Calculated properties

- zinc-blende GaP (F-43m): WC conduction-band effective mass 0.31 m0; vs experiment: electron mass = 0.25 m_e (n-type, cyclotron mass, B along [100], pulsed-field cyclotron resonance)
- Sc2Ga4YAlN8 (I-4m2): PBE conduction-band effective mass 0.25 m0
- Cs4Sn3PbBr12 (Im-3m): r2SCAN conduction-band effective mass 0.16 m0
- Li2TaNbO6 (R-3): WC conduction-band effective mass 0.59 m0
- Al7P3Sb3As (P1): PBE (remark: doubtful) conduction-band effective mass 0.33 m0
- ScCl3 (R-3), sheet, 3 layers: vdW-DF-C09 conduction-band effective mass 2.30 m0
- MoW3Se6Te2, sheet: PBEsol conduction-band effective mass 0.57 m0
- MgIn2Se4 (R-3m), freestanding sheet, 2-layer stack: r2SCAN conduction-band effective mass 0.15 m0
- W2Mo2TeS3Se4 (Pm): revTPSS (remark: doubtful) conduction-band effective mass 0.67 m0
- BaSr2Ti3O9 (P-3m1): PBE conduction-band effective mass 0.59 m0
- Y4O4TeSe (Cmmm): PBEsol (remark: doubtful) conduction-band effective mass 2.69 m0
- ZrSn3Se8 (P-3m1), freestanding sheet, 2-layer stack: PBE+D3(BJ) (remark: doubtful: the gap is so narrow that the bands may be inverted) conduction-band effective mass 0.37 m0